First-principles data

[r2SCAN+rVV10] Sc₂YTe₄ [C2/m, no. 12], (100) facet, top layer half a plane of Y, then Te: surface relaxation Δz of the outer Y atoms (relative to the slab center, outward positive) = -0.41 angstrom
[HSE06 hybrid DFT] vacancy-ordered double perovskite cesium tellurium bromide [Fm3̄m, no. 225], (110) facet, top layer half a plane of Br, then Cs₂TeBr₂, from the bulk band edges: EA = 4.20 eV
[DD-RSH-CAM] Bi₂Ge₃O₉ [P6₃/m, no. 176], Pb atom occupying a Bi lattice site: (+/0) level relative to the valence band maximum = 1.31 eV, donor ionization energy (+/0) = 4.60 eV, acceptor ionization energy (0/-) = 1.83 eV, (0/-) level's depth below the conduction band minimum = 4.08 eV
[HSE06 hybrid DFT] HfV2O7 [Pa-3], Nb on Hf's site: (+/0) level relative to the valence band maximum = 3.27 eV, donor ionization energy (+/0) = 0.87 eV
[DD-RSH-CAM] Lu₄Ba₃O₉ [R3, no. 146], Zr atom occupying a Lu lattice site, site 3a at 0 0 0.3 (remark: further charges may be stable): 0–0 transition energy for hole capture starting from charge state 0 = 5.50 eV, Franck-Condon shift dFC for capture of a hole by a center of charge 0 = 0.84 eV, average vibrational quantum for hole capture by a center of charge 0 = 45 meV, lower limit on the Huang–Rhys factor for hole capture by a center of charge 0 = 18.6, classical barrier for nonradiative hole capture in charge state 0 = 6.49 eV, PL peak position for radiative hole capture by the 0 charge state = 4.67 eV
[r2SCAN+U+rVV10] CdI2-type vanadium(II) chloride, (0001) facet, top layer Cl, then V: cleavage energy = 14.6 meV Å⁻², directionally averaged tensile surface stress = 0.0 N/m
[r2SCAN with HSE06 band edges] Ti₂Sr₅N₆ [C2/c, no. 15], Al atom occupying a Ti lattice site: no. of unpaired e⁻ (charge +2) = 1, no. of unpaired e⁻ (charge +1) = 0.00, no. of unpaired e⁻ (charge 0) = 1, no. of unpaired e⁻ (charge -1) = 0.00
[r2SCAN+rVV10] GdLaO₂Br₂ [P4mm, no. 99]: theoretical Eg = 4.26 eV
[r2SCAN meta-GGA] YSc3O [P21/c], (001) surface, ending in Sc2O over YSc: directionally averaged tensile surface stress = 1.0 N/m
[HSE06 hybrid DFT] monoclinic ZrO2 [P21/c], N on O's site next to interstitial H: metastable (+/0) level relative to the valence band maximum = 1.24 eV, metastable donor ionization energy (+/0) = 3.97 eV, metastable (-/2-) level relative to the valence band maximum = 3.68 eV, metastable (-/2-) level's depth below the conduction band minimum = 1.52 eV
[r2SCAN with HSE06 band edges] Y2(CN2)3 [R-3c], interstitial Cu (remark: further charges may be stable): 300 K emission peak width (FWHM) for capture of a VBM hole by the -1 charge state = 0.66 eV
[r2SCAN meta-GGA] RhSn [P213], (111) surface, ending in half a plane of Sn over Rh and, on the other side, ending in half a plane of Sn over 3 Rh: surface energy γ̄ (mean of top and bottom surfaces) = 1.35 J/m^2, azimuthally averaged mean surface stress (tensile > 0) = 1.3 N/m
[HSE06 hybrid DFT] MgCdSeS [R3m], (10-14) surface, ending in Cd over Se, from the bulk band edges: EA = 3.49 eV
[r2SCAN with HSE06 band edges] KS2O3 [Cc], S vacancy, site 4a at 0.38 0.14 0.84, in the growth that favours it most (remark: further charges may be stable): E_f(q = 0, EF = E_VBM) = 0.52 eV, E_f(q = -1, EF = E_VBM) = 4.16 eV, E_f(q = -2, EF = E_VBM) = 7.95 eV
[r2SCAN meta-GGA] indium titanate [Pnma, no. 62], (101) facet, top layer TiO₂, then InO, from the bulk band edges: ionization potential (IP) = 7.05 eV
[r2SCAN with HSE06 band edges] CdMg₅O₆ [C2/m, no. 12], Al atom occupying a Mg lattice site, site 2a at 0 0 0, in the growth that favours it most: defect formation energy with EF halfway between the VBM and CBM = 0.40 eV
[r2SCAN+rVV10] La₂BaTe₄ [Cmcm, no. 63], (001) facet, top layer half a plane of BaTe, then Te: E − E_VBM of occupied surface states = 0.34 eV, directionally averaged tensile surface stress = -0.1 N/m
[HSE06 hybrid DFT] Bi₃PS₃ [P2₁/m, no. 11], (100) facet, top layer S, then Bi, from the bulk band edges: ionization potential (IP) = 5.35 eV
[r2SCAN with HSE06 band edges] Li2MgSi [P-43m], Al on Mg's site, site 3c at 0 0.5 0.5: (+/0) level relative to the valence band maximum = 0.48 eV, donor ionization energy (+/0) = 0.02 eV
[r2SCAN meta-GGA] CuBa₂O₂Cl [R3̄m, no. 166], neutral vacancy on the Cl sublattice, Cl-rich: formation energy before relaxation = 4.91 eV, net moment change = 1 μB
[r2SCAN meta-GGA] Cu₂LaSi₂ [I4/mmm, no. 139], (103) facet, top layer Cu, then Si: surface relaxation Δz of the outer Cu atoms (relative to the slab center, outward positive) = -0.37 angstrom
[r2SCAN meta-GGA] AlTa₃C₂ [P6₃/mmc, no. 194], isolated P solute atom (remark: it replaces Al; with a chemical potential of -0.37 eV for the replaced atom): ΔH_sol (elemental solute reference) = 0.68 eV
[r2SCAN meta-GGA] CuAl₀.₂₅B₀.₇₅Se₂ [I4̄2d, no. 122], random solid solution: average Al–Se nearest-neighbor distance = 2.37 angstrom, average B–Se nearest-neighbor distance = 2.10 angstrom
[DD-RSH-CAM] Ti3O3N2 [Cmcm], interstitial H: (+/0) level relative to the valence band maximum = 3.23 eV, donor ionization energy (+/0) = 0.01 eV
[HSE06 hybrid DFT] lithium cerium tetraphosphate [C2/c, no. 15], (201̄) facet, top layer O, then O and P, from the bulk band edges: ionization potential (IP) = 8.13 eV
[r2SCAN+rVV10] Sb₂AsS₂ [C2/m, no. 12], (100) facet, top layer Sb, then S and AsS: directionally averaged tensile surface stress = -0.1 N/m
[r2SCAN meta-GGA] AlInP₂ [P4̄m2, no. 115], (112) facet, top layer P, then InAl: surface relaxation Δz of the outer P atoms (relative to the slab center, outward positive) = 0.19 angstrom
[r2SCAN+rVV10 with HSE06 band edges] palladium selenite [P2₁/m, no. 11], interstitial H atom, in equilibrium with the phases into which the crystal would decompose: E_f(q = +1, EF = E_VBM) = 0.10 eV, E_f(q = 0, EF = E_VBM) = 1.26 eV, E_f(q = -1, EF = E_VBM) = 3.51 eV
[r2SCAN with HSE06 band edges] bixbyite indium oxide, Si atom occupying an O lattice site, in the growth that favours it most (remark: further charges may be stable): E_f(q = +4, EF = E_VBM) = -5.23 eV
[r2SCAN meta-GGA] CoY₂B₁₀ [Pbam, no. 55], (100) facet, top layer B, then B and YB₂: electron work function = 4.40 eV
[HSE06 hybrid DFT] Ho₃PrS₆ [P2₁/m, no. 11], (301̄) facet, top layer S, then 2 S, from the bulk band edges (remark: 4f levels left out): EA = 4.90 eV
[r2SCAN+rVV10] tungsten difluoride dioxide [Cmcm, no. 63]: area-normalized exfoliation energy = 24.1 meV Å⁻², exfoliation energy = 72 meV per atom, ionization potential (IP) of the isolated layer = 9.13 eV